Simulation summary

hexagonal SiSn in #194 by DFT (PBEsol) -> E$_{f}$ 0.32 eV atom⁻¹
tetragonal MnPd$_{2}$Al in #139 by DFT (PBEsol) (remark: not the ground state) -> E$_{f}$ -0.55 eV atom⁻¹
rhombohedral NbSiC$_{2}$ in #160 by PET-OMAD-S (machine-learned potential) -> E$_{f}$ 0.10 eV atom⁻¹
PtZn3Se3Te in P4/mmm by DFT (PBEsol) -> E$_{f}$ -0.29 eV atom⁻¹